According to harmonic transition-state theory on optB88-vdW//rev-vdW-DF2, the reaction Ru(acac)2(CO)2* → Ru(acac)(CO)2* + acac* on Ru(0001) precovered with 1.3 acac per nm² (1.59 nm² cell, acac: acetylacetonate) (remark: the same calculation in rev-vdW-DF2 missed its lab check on clean surfaces' barriers; the barrier may be too high, as the path starts above the reactants' lowest state; any barrier to entering the layer is left out; the saddle is mainly another motion than the bond's breaking; may be too fast, as any rise to the separated fragments isn't counted) has a log10 of the reactive sticking coefficient at 300 °C, neglecting site blocking by the layer of 0.0.
According to harmonic transition-state theory on RPBE//rev-vdW-DF2, the loss of one O atom from adsorbed MoOCl4 to the Mo(110) surface, leaving MoCl4* and O*, at a chlorine precoverage of 8.0 atoms per nm² (1.12 nm² cell) (remark: the layer rearranges into a higher form than its reference, and a lower one may exist; any barrier to entering the layer is left out; may be too fast, as any rise to the separated fragments isn't counted) has a log10 of the reactive sticking coefficient at 300 °C, neglecting site blocking by the layer of -12.6.